Within r2SCAN ΔSCF on r2SCAN+rVV10 geometries, a C atom (bonded to 2 H, C and S) of intact adsorbed HexSH on pristine copper (111) substrate (coverage 0.67 per nm²) (remark: its lab check passed, but had no case like this) is found to have a core-level C 1s binding energy (from the Fermi level, calibrated to one measured line) of 285.40 eV.

Within PBEsol ΔSCF on r2SCAN+rVV10 geometries, a C atom (bonded to 3 H and B; one of 3 alike) of intact adsorbed BMe3 on OH/H-terminated Si(100)-(2×1) (one of each per dimer, all OH on the same side of the dimer row) (coverage 0.85 per nm²) (remark: its lab check passed, but had no case like this; the surface is metastable, as it has a lower form) is found to have a core-level C 1s binding energy (from the vacuum level of the adsorbate-free surface, calibrated to one measured line) of 287.57 eV.

A C atom (bonded to 3 H and C) of intact adsorbed BuPO3H2 on hydroxylated (-111) surface of monoclinic ZrO2 with 4.5 bridging OH groups per nm² (coverage 0.75 per nm²) was studied in r2SCAN ΔSCF on r2SCAN+rVV10 geometries (remark: its lab check passed, but had no case like this; at best metastable, as a reacted form is lower), where its core-level C 1s binding energy (from the vacuum level of the adsorbate-free surface, calibrated to one measured line) equals 290.11 eV.

Within PBEsol ΔSCF on r2SCAN+rVV10 geometries, a C atom (in a molecule with no bond to the surface; bonded to H, 2 C and Ru; one of 8 alike) of intact adsorbed Ru(EtCp)2 on hydroxylated α-Al2O3 (0001) facet with bridge-bonded OH at a surface concentration of 15.3/nm² (coverage 0.73 per nm²) (remark: its lab check passed, but had no case like this) is found to have a core-level C 1s binding energy (from the vacuum level of the adsorbate-free surface, calibrated to one measured line) of 288.98 eV.